Calculated properties

ordered SrPb2O2Br0.5Cl1.5 (P1, #1) ((001)-plane biaxial strain: -3%, cell clamped out of plane) was studied in rev-vdW-DF2, where its conduction-band effective mass equals 0.53 m_e.

Within r2SCAN+D3(BJ), ordered ZrS0.5Se1.5 (P-1, #2) (remark: doubtful) is found to have a conduction-band effective mass of 0.47 m_e.

Within hybrid DFT (HSE06), CdCuNaS2 (P3m1, #156) (pressure: 1.5 GPa) is found to have a conduction-band effective mass of 0.21 m_e.

NaSc2SbO6 (R3) (on the lattice of NaSc2BiO6) was studied in DFT (PBEsol), where its conduction-band effective mass equals 0.62 m_e.

Pb4BaTe5 (Immm, #71) was studied in DFT (r2SCAN) (remark: doubtful), where its conduction-band effective mass equals 0.17 m_e.

Within DFT (LDA), C28H12F4N4O2S2 (P-1, #2) (pressure: 1 GPa) (remark: doubtful: the gap is so narrow that the bands may be inverted) is found to have a conduction-band effective mass of 1.46 m_e.

carbon dioxide (CO2) (C2/c, #15) (pressure: 1.5 GPa) was studied in HSE06+D3(BJ), where its conduction-band effective mass equals 0.69 m_e.

Ti3Y4O12 (R-3, #148) was studied in LAK, where its conduction-band effective mass equals 1.81 m_e.

cadmium metagermanate (CdGeO3) (R-3c, #167) was studied in DFT (r2SCAN), where its conduction-band effective mass equals 0.21 m_e.

Be4CsP3 (P4/mmm, #123) was studied in DFT (r2SCAN) (remark: doubtful), where its conduction-band effective mass equals 0.36 m_e.

Ga5In2P7 (R3m, #160) was studied in AM05, where its conduction-band effective mass equals 0.18 m_e.

C2H7N3O2 (P-1) (at 2 GPa) was studied in r2SCAN+D3(BJ), where its conduction-band effective mass equals 2.90 m_e.

Within TASK, CrLi3O3H3 (R3, #146) (constrained to the Li3MoO3H3 lattice) (remark: doubtful) is found to have a conduction-band effective mass of 4.88 m_e.

Within DFT (PBEsol), V2BiGaO8 (P-1, #2) is found to have a conduction-band effective mass of 2.03 m_e.

Within DFT (r2SCAN), baddeleyite-type titanium(IV) oxide (P21/c, #14) (uniaxial [010] strain of +3%) is found to have a conduction-band effective mass of 1.59 m_e. Measurements on unstrained TiO2 (anatase, I41/amd) find an electron mass of 1 m_e (smallest effective mass, slightly oxygen-deficient).

Within SG4, Zr2La2Se7 (Fd-3m, #227) is found to have a conduction-band effective mass of 0.25 m_e.